HSE06+D3(BJ) gives ordered Hf0.25Zr0.25Ti0.5Se0.5Te1.5 [Pm, No. 6] (superlattice, 2/2 stacking) a theoretical E_gap of 0.00 eV.
PET-OMAD-S (machine-learned potential) gives MgHf2In [P4/mmm] a volume per atom of 20.7 Å3/atom.
r2SCAN predicts that LiCo2Si [Fm-3m, No. 225] has a ν_VRH of 0.214, an aggregate compressional wave velocity VP of 7.627 km s⁻¹, a vt (polycrystal) of 4.599 km s⁻¹ and a θD from the mean sound velocity of 705.4 K.
PET-OMAD-S (machine-learned potential) predicts that CuAgAs2S2 [P21/c, No. 14] (superlattice, 2/2 stacking) has a bulk modulus of 59 GPa.